{"compound": "Sr4Cu", "space_group": "I4/m", "method": "DFT-r2SCAN", "Js [T]": 0.012}
{"compound": "Bi2CuInSe5", "space_group": "Cmc21", "method": "r2SCAN shifted to the HSE06 gap + spin-orbit coupling", "static refractive index n(0)": 3.96, "optical dielectric constant": 15.7, "index of refraction n for 589 nm light": 4.40, "zero-frequency electronic birefringence Δn(0)": 0.242, "Δn at 589 nm": 0.740, "E_onset (direct absorption, α = 1/μm) [eV]": 0.99}
{"compound": "Nb2VRh", "space_group": "Ama2", "method": "DFT-r2SCAN", "L* value": 86, "CIELAB a*": -2, "b*": 4, "metric chroma C*ab": 5}
{"compound": "CsC6", "space_group": "P63/mmc", "method": "DFT-r2SCAN", "number of 5p electrons per cesium atom in filled states": 5.9, "centroid of the occupied Cs 5p PDOS (EF = 0) [eV]": -11.12, "number of 2p electrons per carbon atom in filled states": 2.9, "centroid of the occupied C 2p PDOS (EF = 0) [eV]": -7.84}
{"compound": "Fe2Ni7", "space_group": "P-62m", "method": "DFT-r2SCAN", "mean Bader effective charge QB of Fe [e]": 0.37, "mean Bader effective charge QB of Ni [e]": -0.11}
{"compound": "AgSc5Te8", "space_group": "F-43m", "method": "r2SCAN+rVV10", "principal EFG component Vzz at the Ag site [×10²¹ V/m²]": 0.00}
{"compound": "Ac2Te2S", "space_group": "Cmc21", "method": "r2SCAN+rVV10 shifted to the HSE06 gap", "static refractive index n(0)": 2.60, "optical dielectric constant": 6.78, "index of refraction n for 589 nm light": 2.86, "zero-frequency electronic birefringence Δn(0)": 0.046, "Δn at 589 nm": 0.084, "E_onset (direct absorption, α = 1/μm) [eV]": 2.49}
{"compound": "Zn2TeF8", "space_group": "C2/m", "method": "r2SCAN shifted to the HSE06 gap", "static refractive index n(0)": 1.69, "optical dielectric constant": 2.85, "index of refraction n for 589 nm light": 1.72, "zero-frequency electronic birefringence Δn(0)": 0.045, "Δn at 589 nm": 0.039, "Abbe number (νd)": 28}
{"compound": "Fr3CuF6", "space_group": "P-1", "method": "DFT-r2SCAN", "enthalpy of formation [eV/atom]": -2.50}
{"compound": "Hf2PtAu6", "space_group": "C2/m", "method": "DFT-r2SCAN", "density of states at the Fermi energy including spin-orbit interaction [per eV per atom]": 0.36}
{"compound": "TlRuH2Cl8", "space_group": "P-1", "method": "r2SCAN+rVV10", "average electron effective mass [m0]": 14.00}
{"compound": "Ga2BiSb", "space_group": "I-42d", "method": "DFT-HSE06", "theoretical band gap in the presence of spin-orbit coupling [eV]": 0.00}
{"compound": "YbCu2Ge2", "space_group": "I4/mmm", "method": "DFT-r2SCAN", "enthalpy of formation [eV/atom]": -0.48}
{"compound": "Hf3InB", "space_group": "Pm-3m", "method": "DFT-r2SCAN", "partial DOS of Hf 5d states at EF per eV and Hf atom": 0.70, "partial DOS of In 5s states at EF per eV and In atom": 0.00, "partial DOS of In 5p states at EF per eV and In atom": 0.014, "partial DOS of B 2p states at EF per eV and B atom": 0.080}
{"compound": "SrFe2AsP", "space_group": "I4mm", "method": "DFT-r2SCAN", "mean Bader effective charge QB of Sr [e]": 1.45, "mean Bader effective charge QB of Fe [e]": 0.50, "mean Bader effective charge QB of As [e]": -1.17, "mean Bader effective charge QB of P [e]": -1.28}
{"compound": "LaTiSbO6", "space_group": "P-31c", "method": "DFT-r2SCAN", "mean Bader basin volume V_Bader of La [Å3]": 19.3, "mean Bader basin volume V_Bader of Ti [Å3]": 6.8, "mean Bader basin volume V_Bader of Sb [Å3]": 8.9, "mean Bader basin volume V_Bader of O [Å3]": 14.6}
{"compound": "Co3Ru", "space_group": "P63/mmc", "method": "DFT-r2SCAN", "net magnetic moment μ [μB per atom]": 1.63}
{"compound": "Li5Ni4FeO10", "space_group": "C2/m", "method": "r2SCAN+U", "atomic volume [Å³/atom]": 8.5}
{"compound": "Tl2GeAs2S6", "space_group": "P-3", "method": "r2SCAN + spin-orbit coupling", "spin splitting ΔEVB [meV]": 0.00, "valence-band linear Rashba/Dresselhaus spin-splitting coefficient [eV Å]": 0.00, "spin-orbit-induced spin splitting in the conduction band [meV]": 0.00, "SOC-induced spin-splitting parameter α (conduction band) [eV Å]": 0.00}
{"compound": "Ba2TeS", "space_group": "R3m", "method": "r2SCAN+rVV10", "Ba–S nearest-neighbor distance [Å]": 3.22, "Ba–Te nearest-neighbor distance [Å]": 3.46}
{"compound": "Hf2RuB2", "space_group": "P4/mbm", "method": "DFT-r2SCAN", "density of states at the Fermi energy including spin-orbit interaction [per eV per atom]": 0.27, "cohesive energy with SOC [eV/atom]": 7.01}
{"compound": "Nb4VW3", "space_group": "Pmmm", "method": "DFT-r2SCAN", "partial DOS of Nb 4d states at EF per eV and Nb atom": 0.65, "partial DOS of V 3d states at EF per eV and V atom": 1.31, "partial DOS of W 5d states at EF per eV and W atom": 0.58}
{"compound": "Mg2Ni6C", "space_group": "P4/mmm", "method": "DFT-r2SCAN", "principal EFG component Vzz at the Mg site [×10²¹ V/m²]": 0.05, "quadrupole asymmetry parameter for magnesium": 0.00, "Mg NQCC (absolute value) [MHz]": 0.247, "highest ν_NQR(Mg) [MHz]": 0.074, "principal EFG component Vzz at the C site [×10²¹ V/m²]": 0.19, "quadrupole asymmetry parameter for carbon": 0.00}
{"compound": "CaPu2Br6", "space_group": "C2/m", "method": "r2SCAN+rVV10 shifted to the HSE06 gap", "static refractive index n(0)": 2.35, "optical dielectric constant": 5.52, "index of refraction n for 589 nm light": 1.69, "zero-frequency electronic birefringence Δn(0)": 0.628, "Δn at 589 nm": 0.631, "E_onset (direct absorption, α = 1/μm) [eV]": 1.27}